First-principles data

We ran HSE06@PBE on ordered Cd₀.₂₅Zn₀.₇₅Te (Amm2) (+1.6% uniaxial strain along [001]) and found that its computed band gap is 1.58 eV.
When ordered Ge₀.₅Si₂.₅N₄ (Pm) (-1.5% uniaxial strain along [001]) is calculated with PBE, the computed band gap is 3.97 eV.
When ordered KAgSe₀.₅Te₀.₅ (P4mm) (+2% biaxial strain in the (001) plane) is calculated with HSE06, the computed band gap is 1.29 eV.
When GaIn₂P₃ (Imm2) is calculated with GW (G0W0 from PBE), the computed band gap is 1.55 eV.